compound & space group & case & method & remark & E$_{vac}$ − E$_{CBM}$ [eV] & observed \\
\hline
SnZnSe2 & R3m & sheet, 1 layer & r2SCAN+D3(BJ) & doubtful & 4.90 & - \\
Si & Ia-3 & (110) surface, 11.8 Å film, hydrogen-capped & RPBE & - & 4.12 & - \\
tantalum(V) oxide(0 1 0) & Pmmn & 13.0 Å thick layer & r²SCAN & - & 4.43 & Ta2O5 (phase not stated): electron affinity 3.3 eV \\
β-gallium monosulfide & P6$_{3}$/mmc & two-dimensional structure, 1 ML & HSE06@PBE & - & 3.48 & - \\
H$_{2}$Al$_{2}$SO$_{3}$ & - & two-dimensional structure & HSE06@PBE & doubtful & 1.02 & - \\
GeTiO4 & Cmmm & (100) surface, 9.7 Å film & GGA-PBE & - & 6.42 & - \\
wurtzite zinc monoselenide(10-10) & - & 6.9 Å thick layer & HSEsol & - & 3.45 & ZnSe (cubic, F-43m): electron affinity 4.09 eV \\
Li$_{3}$PS$_{2}$Se$_{2}$(1 1 0) & Fmm2 & 5.8 Å thick layer & GGA-PBE & - & 3.18 & - \\
caesium triiodide(0 1 0) & Pnma & 6.8 Å thick layer & LDA & - & 4.15 & - \\
GeTiO3 & - & sheet & LDA & - & 4.10 & - \\
In$_{3}$NP$_{2}$(11-20) & P3m1 & 5.9 Å thick layer & LDA & - & 4.76 & - \\
Hg2Zn3S5 & - & (11-20) film, about 8 Å thick (on the ordered crystal's own axes) & r2SCAN+rVV10 & - & 4.28 & - \\